Computed values

r2SCAN + T-matrix and Boltzmann transport predicts that a Bi_C center in 3C-SiC (F-43m, cubic) (defect charge +1, carrier-phonon scattering not included) (remark: this method missed its lab check on dopants that give free carriers; the defect's scattering is probably a little low; rough, as it's largely extrapolated to long waves) has a κ_lat(300 K) at a defect concentration of 1×10²¹ cm⁻³ of 38.4 W m⁻¹ K⁻¹.
HSE06//r2SCAN+rVV10 gives the reaction O(surface) + 2 HBr(g) → 2 Br(surface) + H2O(g) on Br-substituted, initially bare wurtzite ZnO(10-10) (0.7 O nm⁻² removed, 2 Br added per O removed) (1.34 nm² supercell) (remark: not checked against measurements) a mean differential reaction energy over the range from zero to this coverage of -2.52 eV.
r2SCAN + T-matrix and Boltzmann transport gives Ge on Si's site in beta-Si3N4 (P63/m) (charge -2, Ge relaxed off the site, like an interstitial beside a vacancy, no free-carrier scattering, 1e20 defects/cm³, averaged over directions) (remark: this method missed its lab check on dopants that give free carriers; the defect's scattering is probably a little low; may not be converged in the phonon mesh; this method makes the pure crystal's conductivity far too high) a κph at T = 200 K of 114 W m⁻¹ K⁻¹, a κph at T = 400 K of 62.9 W m⁻¹ K⁻¹ and a κph at T = 600 K of 45.6 W m⁻¹ K⁻¹.
r2SCAN with a full core hole gives an O atom (neighbours Ga at 1.84 Å (which has 4 O), Ga at 1.86 Å (4 O), In at 2.18 Å (5 O)) in InGaZnO4 quenched into the amorphous state at 3 K ps⁻¹ (defect-free quenched configuration #3, spectral broadening 1 eV, measured ZnO peak used as the energy calibration standard) (remark: not checked against measurements; a learned potential made the glass) an O K-edge σ_abs at peak 1 of 3 of 1.11 Mb, an oxygen K-edge photoabsorption cross section at peak 2 of 3 of 1.01 Mb and an O K-edge absorption cross section at the 3rd of 3 peaks of 0.32 Mb.
DD-PBE0 on HSE06 geometries predicts that the (V_O–V_O) defect complex in tetragonal HfSiO4 (I41/amd, tetragonal) (charge -1, spin 1/2, about C1 symmetry, nucleus: Si with 3 O at 1.68 to 1.70 Å, 2.75 Å from the atom with the most spin) (remark: this charge is never the stable one; the isotropic part lacks core polarization) has a ²⁹Si isotropic hyperfine coupling constant of -6.15 MHz and an anisotropic part b of the silicon-29 hyperfine interaction (where A∥ = a + 2b) of -6.32 MHz.
DD-r2SCAN gives Cu on Hf's site in HfZrO4 (Pc) (an ordered alloy, in its lowest form at each charge) (remark: the supercell may bias an open shell's anisotropy; not checked against measurements) a dE_f/dε_∥ ((001) biaxial strain, tension positive, charge state -1, EF = E_VBM) of 49 meV/% and a linear coefficient of E_f(ε) for uniaxial stress in the [100] direction, ε > 0 in tension, charge state -1, εF at the VBM of 22 meV/%.
DFT (r2SCAN) gives substitutional Ag on Ti sites at the (011) twin boundary in C54 TiSi2 (0.88 nm⁻² solute, setting a < b < c) (remark: not checked against measurements) a minimum E_seg with respect to an equivalent bulk TiSi2 site (negative if bound) of -0.53 eV.
DFT (r2SCAN) predicts that an O atom (bonded to 2 In and 2 Ga at 1.96 to 2.18 Å) in a-In-Ga-O (cation ratio In:Ga = 1:2) (undefected host, quenched structure no. 1) (remark: such values missed their lab check; a learned potential made the glass) has a ¹⁷O C_Q of -3.30 MHz and a quadrupolar asymmetry parameter ηQ of 0.57.
r2SCAN-D4//ωB97X-D3(BJ) gives the S-loss channel forming MoO⁻ in DEA to gaseous MoOS (remark: not checked against measurements; a ground state's spin is unsure) a thermochemical threshold at 0 K of 4.03 eV.
RPBE//rev-vdW-DF2 gives the reaction Mo((CH3)3CN)2(N(CH3)2)2* → Mo(CH3C(CH2)(CH3)N)((CH3)3CN)(N(CH3)2)2* + H* on Mo(111) (remark: this method puts whole depositions too far uphill) an energy of reaction with all species adsorbed separately of -0.26 eV.
DFT (r2SCAN) predicts that a K_C center in cubic C (Fd-3m, cubic) (charge state +1, 2 unpaired electrons) has a minimum principal value of the onsite force-constant tensor Φii of the potassium atom of 19.9 eV/Å², an on-site force constant of K along the intermediate principal axis of 22.7 eV/Å² and an on-site spring constant k_max of potassium in the direction of greatest stiffness of 45.3 eV/Å².
collision-limit rate theory on PBE0-D3(BJ)//ωB97X-D3(BJ) predicts that the protonolysis reaction RhCl(CO)2(g) + CH3OH(g) → Rh(CH3O)(CO)2(g) + HCl(g) (remark: the same calculation in ωB97M-V missed its lab check on rates; no saddle was found, and the real rate may be far lower) has a common logarithm of an upper bound on the second-order rate coefficient in cm³ molecule⁻¹ s⁻¹ at 100 °C in the infinite-pressure limit of -20.9, a common logarithm of an upper bound on the second-order rate coefficient in cm³ molecule⁻¹ s⁻¹ at 200 °C in the infinite-pressure limit of -18.6, a common logarithm of an upper bound on the second-order rate coefficient in cm³ molecule⁻¹ s⁻¹ at 300 °C in the infinite-pressure limit of -17.1 and a common logarithm of an upper bound on the second-order rate coefficient in cm³ molecule⁻¹ s⁻¹ at 400 °C in the infinite-pressure limit of -16.0.
HSE06 on r2SCAN geometries predicts that an In atom (bonded to 4 O and 1 H; to 4 O without the defect; 1.86 Å from the defect) at interstitial H (charge -1; as H on metal; nearest metals Zn at 1.6 Å, In at 1.9 Å, Zn at 2.7 Å, Zn at 2.8 Å and Zn at 2.8 Å) in amorphous In-Zn oxide (In:Zn = 1:2) (remark: such values missed their lab check, which had only other elements; a learned potential made the glass; the structure isn't a minimum in HSE06; usually not the lowest form at this charge; the sign means little, as η is near 1) has a QCC C_Q for In-115 of 321 MHz.
transition-state theory on r2SCAN+rVV10 (no better than guessing on published processes) predicts that the initial uptake of tetrakis(dimethylamido)molybdenum after the inhibitor aniline (100 Pa; a layer with a one-molecule gap in each cell wherever it stays) on bare TiN(100) versus amorphous Al2O3 with 7.2 OH per nm² (precursor at 10 Pa) (remark: this method missed its lab check on sticking probabilities; first steps on ideal surfaces, not a film's selectivity; one patch of a glass that a learned potential made; the slab has a lower form; this approach missed its lab check on selectivity; uptake on TiN(100) is rough) has a log₁₀ of the uptake selectivity ratio, TiN(100) over Al2O3, at 150 °C of -22.1.
LAK gives interstitial O in an amorphous Al2O3 stack with W(110) electrodes on both sides and 6.2 extra O per nm² (at interface 1, 1.4 Å away from the last atomic plane of the electrode, 8.8×10¹³ cm⁻²) (remark: one site in one model; only its sign was checked against measurements) an electron barrier shift (positive for an increase in effective work function) of 0.22 eV.
HSE06 on r2SCAN geometries gives an H atom (neighbours Ga at 1.56 Å (which has 3 O), Zn at 2.08 Å (4 O); nearest O at 2.40 and 2.63 Å) at interstitial H (charge -1; as H on metal; nearest metals Ga at 1.6 Å, Zn at 2.1 Å, In at 2.7 Å, Zn at 3.2 Å and Ga at 3.3 Å) in a-In–Ga–Zn–O with cation ratio In:Ga:Zn = 1:3:6 (remark: such values missed their lab check, which had only other elements; a learned potential made the glass; usually not the lowest form at this charge; includes a lasting rearrangement of the glass) a ²H quadrupolar coupling constant (C_Q) of 0.075 MHz and a quadrupolar asymmetry parameter ηQ of 0.14.